DFT results

r2SCAN predicts that BaNiGa (P213) has a modulus of rigidity (G) of 12.5 GPa, an E of 34.7 GPa, a ν of 0.38, a crystallographic density Dx of 5.98 g/cm^3, a bulk modulus of elasticity of 49.9 GPa and a universal anisotropic index of 0.01.
r2SCAN gives tetragonal strontium copper palladium oxide Sr₂CuPdO₄ (P4/mmm, no. 123) a modulus of rigidity (G) of 70.9 GPa, an E of 179 GPa, a ν of 0.26, a crystallographic density Dx of 6.24 g/cm^3, a bulk modulus of elasticity of 115 GPa and a universal anisotropic index of 0.84.
r2SCAN+rVV10 gives monoclinic Cu₂ZnGeTe₃S (Cm, no. 8) a modulus of rigidity (G) of 28.4 GPa, an E of 74.1 GPa, a ν of 0.30, a crystallographic density Dx of 5.78 g/cm^3, a bulk modulus of elasticity of 62.7 GPa and a universal anisotropic index of 0.78.
r2SCAN gives Ba2Rh5Ga4 (Fmmm) a modulus of rigidity (G) of 40.0 GPa, an E of 105 GPa, a ν of 0.32, a crystallographic density Dx of 8.14 g/cm^3, a bulk modulus of elasticity of 94.7 GPa and a universal anisotropic index of 0.68.
r2SCAN predicts that Ta2NbW3 (Cmmm) has a modulus of rigidity (G) of 73.7 GPa, an E of 201 GPa, a ν of 0.37, a crystallographic density Dx of 16.6 g/cm^3, a bulk modulus of elasticity of 252 GPa and a universal anisotropic index of 0.21.
r2SCAN gives CaTi2IrO8 (Cmmm) a modulus of rigidity (G) of 47.5 GPa, an E of 132 GPa, a ν of 0.39, a crystallographic density Dx of 5.53 g/cm^3, a bulk modulus of elasticity of 188 GPa and a universal anisotropic index of 42.
r2SCAN predicts that CaAg4 (I4/m) has a modulus of rigidity (G) of 17.6 GPa, an E of 48.3 GPa, a ν of 0.37, a crystallographic density Dx of 7.98 g/cm^3, a bulk modulus of elasticity of 60.8 GPa and a universal anisotropic index of 2.9.
r2SCAN predicts that hexagonal SrCa₄(PO₄)₃F (P6₃, no. 173) has a modulus of rigidity (G) of 49.2 GPa, an E of 125 GPa, a ν of 0.28, a crystallographic density Dx of 3.43 g/cm^3, a bulk modulus of elasticity of 92.9 GPa and a universal anisotropic index of 0.03.